(010)-oriented Sc3Mn2PdGe3 surface (Amm2), 5.6 Å thick film | HSE06 hybrid DFT (remark: not the ground state) | computed energy band gap: 0.00 eV
InAl5As6 (C2) | DFT (PBEsol) | electron effective mass: 0.32 m_0
TaVO5 (P4/n), (100) surface, 13.6 Å film | sX-LDA | computed energy band gap: 3.01 eV
Cu2GaAlTe4 (I-42m), neutral Cu-on-Al antisite, 32-atom cell | r2SCAN meta-GGA | average outward relaxation of the first-neighbor shell around the defect: -0.077 Å | largest atomic shift in the host crystal: 0.091 Å